DFT results

Q: What does r2SCAN+rVV10 give for an isolated slab with 7 metal-atom layers built from bulk ferroelectric Pca21 ZrO2 in the (010) orientation (bulk P ∥ c, clean slab) (remark: not checked against measurements)?
A: The spacing between cation layers 1 and 2 (counted from the face with the higher vacuum level) is 2.664 Å, the spacing between cation layers 2 and 3 (counted from the face with the higher vacuum level) is 2.540 Å, the spacing between cation layers 3 and 4 (counted from the face with the higher vacuum level) is 2.697 Å, the spacing between cation layers 4 and 5 (counted from the face with the higher vacuum level) is 2.354 Å, the spacing between cation layers 5 and 6 (counted from the face with the higher vacuum level) is 2.712 Å and the spacing between cation layers 6 and 7 (counted from the face with the higher vacuum level) is 2.277 Å.

Task: estimate the r2SCAN+rVV10 result for an isolated slab with 7 metal-atom layers built from bulk ferroelectric Pca21 Hf0.5Zr0.5O2 in the (010) orientation (polar axis: c, ordering: alternate Hf and Zr planes, adsorbates: none) (remark: not checked against measurements).
Answer: spacing between cation layers 1 and 2 (counted from the face with the higher vacuum level) 2.666 Å, spacing between cation layers 2 and 3 (counted from the face with the higher vacuum level) 2.538 Å, spacing between cation layers 3 and 4 (counted from the face with the higher vacuum level) 2.685 Å, spacing between cation layers 4 and 5 (counted from the face with the higher vacuum level) 2.340 Å, spacing between cation layers 5 and 6 (counted from the face with the higher vacuum level) 2.705 Å and spacing between cation layers 6 and 7 (counted from the face with the higher vacuum level) 2.271 Å

Q: What does r2SCAN+rVV10 give for a substrate-free alpha-Al2O3 film (R-3c corundum) with (01-12) orientation and 7 layers of cations (hkl relative to a 4.8 Å × 4.8 Å × 13.0 Å cell, unpassivated) (remark: not checked against measurements)?
A: The spacing between cation layers 1 and 2 (counted from the face with the higher vacuum level) is 1.874 Å, the spacing between cation layers 2 and 3 (counted from the face with the higher vacuum level) is 1.453 Å, the spacing between cation layers 3 and 4 (counted from the face with the higher vacuum level) is 2.047 Å, the spacing between cation layers 4 and 5 (counted from the face with the higher vacuum level) is 1.405 Å, the spacing between cation layers 5 and 6 (counted from the face with the higher vacuum level) is 2.116 Å and the spacing between cation layers 6 and 7 (counted from the face with the higher vacuum level) is 1.277 Å.

Q: What does r2SCAN+rVV10 give for a freestanding (111)-oriented monoclinic HfO2 (P21/c) thin film with a thickness of 5 cation layers (1x2 slab supercell without adsorbates) (remark: not checked against measurements)?
A: The spacing between cation layers 1 and 2 (counted from the surface, mean of both faces) is 2.803 Å and the spacing between cation layers 2 and 3 (counted from the surface, mean of both faces) is 2.816 Å.

Task: estimate the r2SCAN+rVV10 result for the 5-cation-layer free-standing (11-20) slab of hexagonal wurtzite ZnO (P63mc) (without adsorbed species) (remark: not checked against measurements).
Answer: spacing between cation layers 1 and 2 (counted from the surface, mean of both faces) 1.354 Å and spacing between cation layers 2 and 3 (counted from the surface, mean of both faces) 1.656 Å

Q: What does r2SCAN+rVV10 give for free-standing rs-MgO(100) (bulk space group Fm-3m, thickness of 8 cation layers) (2×2 supercell, 1 NH3 adsorbed on each surface per 35 Å² cell) (remark: not checked against measurements)?
A: The spacing between cation layers 1 and 2 (counted from the surface, mean of both faces) is 2.078 Å, the spacing between cation layers 2 and 3 (counted from the surface, mean of both faces) is 2.100 Å, the spacing between cation layers 3 and 4 (counted from the surface, mean of both faces) is 2.095 Å and the spacing between cation layers 4 and 5 (counted from the surface, mean of both faces) is 2.096 Å.

Task: estimate the r2SCAN+rVV10 result for a substrate-free ultrathin film of anatase-type TiO2 (parent space group I41/amd, (112) orientation, 8 cation layers) (without adsorbed species) (remark: not checked against measurements).
Answer: spacing between cation layers 1 and 2 (counted from the surface, mean of both faces) 2.282 Å, spacing between cation layers 2 and 3 (counted from the surface, mean of both faces) 2.321 Å, spacing between cation layers 3 and 4 (counted from the surface, mean of both faces) 2.321 Å and spacing between cation layers 4 and 5 (counted from the surface, mean of both faces) 2.323 Å

Task: estimate the r2SCAN+rVV10 result for a free-standing (100) film of 6 cation layers cut from β (C2/m) Ga2O3 (indexed on a 12.2 × 3.0 × 5.8 Å cell, 2×1 cell, with 1 × (3 O replaced by 2 N) on each face per 35 Å² cell) (remark: not checked against measurements).
Answer: spacing between cation layers 1 and 2 (counted from the surface, mean of both faces) 2.936 Å, spacing between cation layers 2 and 3 (counted from the surface, mean of both faces) 2.973 Å and spacing between cation layers 3 and 4 (counted from the surface, mean of both faces) 2.969 Å

Task: estimate the r2SCAN+rVV10 result for the 3-cation-layer free-standing (0001) slab of hexagonal wurtzite AlN (P63mc) (bare, faces named by its polarization as cut) (remark: not checked against measurements; the film left that phase as it relaxed, and what it became depends on the search).
Answer: spacing between cation layers 1 and 2 (counted from the polarization's positive face) 2.128 Å and spacing between cation layers 2 and 3 (counted from the polarization's positive face) 2.128 Å

Task: estimate the r2SCAN+rVV10 result for a free-standing (100) film of 6 cation layers cut from body-centred tetragonal (P42/mnm) GaN (indexed on a 5.5 × 5.5 × 3.2 Å cell, 2×1 cell, with 2 HF taken up on each face per 35 Å² cell) (remark: not checked against measurements).
Answer: spacing between cation layers 1 and 2 (counted from the surface, mean of both faces) 2.766 Å, spacing between cation layers 2 and 3 (counted from the surface, mean of both faces) 2.740 Å and spacing between cation layers 3 and 4 (counted from the surface, mean of both faces) 2.736 Å